Crystal; Symmetry; System; Method; Remark; Electron effective mass [mₑ]
BaLuLiTe₃; P2₁/m; -; DFT (r2SCAN); -; 0.39
Cu₂Sb₂O₂SSe; P4mm; -; r2SCAN+D3(BJ); -; 0.24
AlInSi₂O₆; P312; -; LMBJ; -; 0.56
Ga3B3As4P2; P3m1; -; hybrid DFT (HSE06); doubtful; 0.36
C₇H₁₀NO₅P; P1̄; at 2 GPa; N12; doubtful; 2.48
PTlF₆; R3̄; -; DFT (r2SCAN); doubtful; 0.77
PbMoO4; I41/amd; -; DFT-PBEsol; -; 0.87
ZnGa₃AsTe₄; P1; -; DFT-PBEsol; -; 0.08
C₄F₆; R3̄m; -; r2SCAN+rVV10; doubtful; 4.96
Ag₂CdSiS₃Te; Cm; +1.6% biaxial strain in the (001) plane; HLE17; -; 0.23
Ta3NbO10; Cm; +1.6% biaxial strain in the (001) plane; DFT-PBEsol; doubtful; 0.41
InGaS2Se; Cmc21; -; PBEsol+D3(BJ); -; 0.15
NaCP; Cm; at 0.5 GPa; optPBE-vdW; -; 0.69
K₂LiAlH₆; Fm3̄m; -; DFT (r2SCAN); -; 0.49
K2NiF4-type Ca₂GeO₄; I4/mmm; +1.5% biaxial strain in the (100) plane, other dimensions held; DFT-PBEsol; -; 0.41
CH₇P₇O₄; Pc; +2% biaxial strain in the (100) plane; HISS; -; 2.35